When solid Ti(C3H9SSi)2(C5H5)2 (C3H9SSi has SMILES C[Si](C)(C)[S-]) (crystalline molecular solid, P21/c symmetry, primitive-cell Z = 8) is calculated with r2SCAN-D4//rev-vdW-DF2 (remark: the same calculation in rev-vdW-DF2 missed its lab check on differences between like compounds), the electronic sublimation energy (no vibrational corrections) is 120.6 kJ/mol, the subl. enthalpy (298 K, ΔE_static − 2RT approximation) is 115.6 kJ/mol and the D4 dispersion correction to the static sublimation energy is 81.5 kJ/mol.